At the LAK on r2SCAN geometries level, InGaZnO4 (R3m) with W on 6.25% of the Zn sites (7.7×10²⁰ cm⁻³) (crystal with Ga and Zn in separate layers, periodic array of neutral dopants, at the undoped r2SCAN lattice, site symmetry 3m, no spin-orbit coupling) (remark: not checked against measurements) shows a Fermi level position above the CBM (pristine host, same electron density, compensating jellium) of 1.390 eV.